Simulation summary

compound, system, method, remark, quadrupole coupling C_Q of ⁷¹Ga [MHz]
a-InGaO (In:Ga = 1:5), "Ga atom (bonded to 5 O; to 6 O without the defect; 2.48 Å from the defect) at an O vacancy (charge 0; the missing O was bonded to 1 In and 2 Ga; nearest metals In at 1.5 Å, Ga at 1.8 Å, Ga at 2.5 Å, Ga at 3.4 Å and Ga at 3.7 Å)", HSE06 on r2SCAN geometries, such values missed their lab check; a learned potential made the glass, 21.8